Calculated properties

Crystal	Space group	Case	Method	Remark	Result
SiH3(NMe2) adsorbed on amorphous SiO2 with 4.1 Si-CH3 per nm²	-	coverage 0.69 per nm², intact	rev-vdW-DF2//r²SCAN+rVV10	not checked against measurements; one small patch, and a learned potential made the glass	adsorption energy (negative if bound) -0.51 eV
β-Si3N4	P63/m	As on Si's site, charge -1, As relaxed off the site, like an interstitial beside a vacancy, no free-carrier scattering, 1e20 defects/cm³, 300 K, relaxation-time approximation	HSE06 (partly with r²SCAN force constants) + T-matrix and Boltzmann transport	the same calculation in r2SCAN missed its lab check on dopants that give free carriers; the defect's scattering is probably a little low; may not be converged in the phonon mesh; this method makes the pure crystal's conductivity far too high	phonon frequency (below which 50% of the heat is carried) 2.7 THz; phonon mean free path (below which 50% of the heat is carried) 370 nm
aqueous acid–base equilibrium [MoO₂(H₂PO₄)(OH)(H₂O)₂] ⇌ H⁺ + [MoO₂(HPO₄)(OH)(H₂O)₂]⁻	-	ligand, in any protonation state: phosphate	LC-ωPBE-D3(BJ)/SMD//B3LYP-D4 with no outer waters and a literature proton hydration energy	the same calculation in ωB97M-V/SMD missed its lab check; the method's mean absolute error on like measurements is 4.1 log units	pKa at 25 °C 0.4
oxygen vacancy in amorphous indium–gallium–zinc oxide (In:Ga:Zn atomic ratio 1:1:4)	-	averaged over 3 sites whose O site has 1 In and 3 Zn neighbours	HSE	a learned potential made the glass; not checked against measurements; the RPA puts such levels lower in energy; some of its traps are shallow in r2SCAN, and may ionise in a larger cell	transition level below conduction band (+2/0) 0.33 eV; transition level below conduction band (+2/0, after any downhill hop at each charge) 0.12 eV; transition level below conduction band (+2/0, with both charges kept at one site) 0.33 eV
AlN(0001) with every outermost Al atom capped, 75% by NH₂ and 25% by NH₃	-	reaction N-H* + MoO2Br2 → N-MoO2Br* + HBr, cell footprint 1.00 nm²	HSE06-D3(BJ)//r²SCAN+rVV10	not checked against measurements; the adsorbed by-product has given its proton to another atom; the polar slab has an unscreened field	reaction energy (from the separated reactants to the adsorbed products) -0.70 eV; desorption energy of the gaseous product 0.77 eV
gaseous Mg(NH2)(NEt2)	-	name: amido(diethylamido)magnesium	ωB97M-V//ωB97X-D3(BJ)	-	N 2p share of the orbital emptied by vertical ionization 76 %; H 1s share of the orbital emptied by vertical ionization 18 %; root-mean-square radius of the orbital emptied by vertical ionization 1.5 Å
H₂ on O-precovered Ru(0001) (11.8 O/nm²)	-	1.02 nm² of surface per periodic cell	rev-vdW-DF2	a stray imaginary mode, so a lower structure may lie near	H-H bond length within the adsorbate 0.75 Å
CuAu-ordered GaAlAs₂	-	Gd-on-Al substitution (GdAl), atomically ordered alloy, each species in equilibrium with its pure elemental phase	r²SCAN with HSE06 band edges	the guest's 4f shell is frozen; not checked against measurements	formation energy with Fermi level in mid gap -0.01 eV; most stable charge with Fermi level in mid gap 0.00 e
dissociative ionization of gaseous As(SH)₃ by electron impact to give As(SH)₂ + SH⁺ + 2 e⁻	-	-	CCSD(T)//ωB97X-D3(BJ)	not checked against measurements	thermochemical threshold energy at 0 K 12.77 eV
P21/c ZrO₂ co-doped with 3.12% Ga and 3.12% Sc on the cation sublattice, charge-compensated by vacancies on 1.56% of O sites	-	cell and ions relaxed to zero stress, single Zr₃₀GaScO₆₃ SQS cell	DFT-LDA	not checked against measurements	shortest edge of the pseudocubic cell 5.089 Å; middle edge of the pseudocubic cell 5.164 Å; longest edge of the pseudocubic cell 5.233 Å
AlF₃(ads) on IrAl(110) with Al/Ir termination	-	-	rev-vdW-DF2	-	zero-point energy change on adsorption 0.03 eV; net Bader charge on the adsorbate -0.33 e; work function change on adsorption (one adsorbate per 1.02 nm²) 0.65 eV; highest harmonic wavenumber of the adsorbate 837 cm-1
glassy Si₂N₂O	-	reaction Si-N + H2O → Si-OH + H-N of one molecule with one Si-N bond, one representative scissile bond of 1.75 Å making angles of 87° and 134° at N, first shells: 1 O and 3 N around the attacked Si, 3 Si around the leaving N	r²SCAN+rVV10	a learned potential made the glass; the attacked bond doesn't fully break	zero-point correction to the transition-state energy (relative to the free gas and the empty glass) 0.00 eV
4H-silicon carbide	-	native C interstitial (Cᵢ), net magnetization 1 μB (q = +1), 2 μB (q = 0)	HSE06 + one-dimensional multiphonon theory	the spin is unsure; from an extrapolated curve; other routes probably dominate; depends on where the coupling is taken; such values missed their lab check badly, and real capture can be far faster	direct multiphonon capture cross-section at 300 K (hole capture at charge 0) 2.6e-20 cm²; direct multiphonon capture cross-section at 150 K (hole capture at charge 0) 2.3e-20 cm²; direct multiphonon capture cross-section at 450 K (hole capture at charge 0) 4.6e-20 cm²; direct multiphonon capture coefficient at 300 K (hole capture at charge 0) 2.4e-13 cm³/s; activation energy of the capture cross-section near 300 K (hole capture at charge 0) 0.02 eV
Li₂In	Cmcm	r2SCAN-optimized geometry with lattice parameters c < a < b	r²SCAN	-	ballistic conductance per area (across the (111) plane) 0.495 ×10¹⁵ S/m²
free-standing (110) slab of tetragonal (P42/nmc) HfO₂ with 6 cation layers	-	indexing cell 3.6 Å × 3.6 Å × 5.2 Å, O-to-NH substitution density of 1 per 26 Å² per side	r²SCAN+rVV10	not checked against measurements; the film left that phase as it relaxed, and what it became depends on the search	mean bond length of O bound to 4 cations (at the surface) 2.22 Å; mean Bader charge of O bound to 4 cations (at the surface) -1.35 e
InGaZnO4	P2/m	Sn on In's site, with its cations ordered, in its lowest form at each charge	HSE	not checked against measurements	lowest principal value of the elastic dipole (positive if it expands the crystal) (charge +1, Fermi level at the valence band top) -4.0 eV; middle principal value of the elastic dipole (positive if it expands the crystal) (charge +1, Fermi level at the valence band top) -2.3 eV; highest principal value of the elastic dipole (positive if it expands the crystal) (charge +1, Fermi level at the valence band top) 4.0 eV